First-principles data

cubic Co in Fm-3m, Al impurity on the (111) surface, unreconstructed, with the B step (close-packed, with a triangular microfacet), on the vicinal (332) surface with terraces 11.3 Å wide, one Al per 7.3 Å of step, with Al as an adatom on the terrace, in an hcp hollow; GGA-PBEsol; Al magnetic moment 0.0 μB